Computed values

We ran r²SCAN on HSE06 geometries on B substituting for Mg complexed with Sc substituting for Mg in MgO (charge -1, spin 1/2, about Cs symmetry, nucleus: Mg with 6 O at 2.01 to 2.40 Å and 1 B at 2.33 Å, 2.33 Å from the atom with the most spin, mean of 2 alike) (remark: the isotropic part lacks core polarization) and found that its isotropic ²⁵Mg hyperfine coupling a is -4.73 MHz and its axial ²⁵Mg hyperfine coupling b (A∥ = a + 2b) is -0.67 MHz.
When Mg substituting for B complexed with a N monovacancy in h-BN (at the measured lattice, charge -1, spin 1/2, about Cs symmetry, nucleus: Mg with 3 N at 1.91 to 2.34 Å, part of the defect, 2.36 Å from the atom with the most spin) is calculated with DD-PBE0 on HSE06 geometries (remark: the isotropic part lacks core polarization), the isotropic ²⁵Mg hyperfine coupling a is -30.3 MHz and the axial ²⁵Mg hyperfine coupling b (A∥ = a + 2b) is -1.74 MHz.
When Mg on In's site next to a vacancy of P in zinc-blende InP [F-43m] (charge +1, spin 1/2, about C3v symmetry, nucleus: Mg with 3 P at 2.46 Å, part of the defect, 4.65 Å from the atom with the most spin) is calculated with r²SCAN on HSE06 geometries (remark: this charge is never the stable one; the isotropic part lacks core polarization), the isotropic ²⁵Mg hyperfine coupling a is 0.30 MHz and the axial ²⁵Mg hyperfine coupling b (A∥ = a + 2b) is -0.26 MHz.
We ran r²SCAN on HSE06 geometries on a substitutional Ge impurity complexed with a substitutional Mg impurity in diamond (C) (charge -1, spin 1/2, about Cs symmetry, nucleus: Mg with 9 C at 1.81 to 2.22 Å and 1 Ge at 2.25 Å, part of the defect, 1.81 Å from the atom with the most spin) (remark: the isotropic part lacks core polarization) and found that its isotropic ²⁵Mg hyperfine coupling a is 4.33 MHz and its axial ²⁵Mg hyperfine coupling b (A∥ = a + 2b) is -1.77 MHz.